First-principles data

When ordered AlSb0.5As0.5 (No. 216) is calculated with PET-OMAD-S+D3(BJ) (machine-learned potential), the incompressibility is 60 GPa.
We ran DFT (PBE) on ScTaInC (scandium tantalum indium carbide) (No. 156) (P3m1 configuration, 17% heteroatomic pairs) and found that its D_calc is 8.631 g cm⁻³, its nearest-neighbor distance averaged over all atoms is 2.437 Å, its lattice parameter a is 3.252 Å and its length of lattice vector c is 29.65 Å.
When ordered Nb0.25Ta0.75P (No. 6) (uniaxial strain ∥ [100]: -2.4%) is calculated with DFT (PBE), the computed band gap is 0.00 eV.
We ran DFT (PBE) on KLaZr2O6 (potassium lanthanum zirconium oxide) (No. 38) (remark: doubtful) and found that its conduction-band effective mass is 0.82 mₑ.
When PbCd5S3Se3 (No. 8) is calculated with DFT (PBEsol), the volume per atom is 27.7 Å³ per atom.
When Hf4Al3 intermetallic (No. 191) is calculated with DFT (PBE) (remark: doubtful: it includes the strain energy of another functional's geometry), the formation enthalpy is -0.38 eV per atom.
We ran DFT (PBEsol) on ordered GeTe0.75Se0.25 (No. 160) and found that its lattice parameter a is 8.229 Å, its length of lattice vector c is 10.41 Å, its D_calc is 6.138 g cm⁻³ and its nearest-neighbor distance averaged over all atoms is 2.727 Å.
When ZnHfO3 (R3c) is calculated with MACE-MPA-0+D3(BJ) (machine-learned potential), the formation enthalpy is -2.84 eV per atom.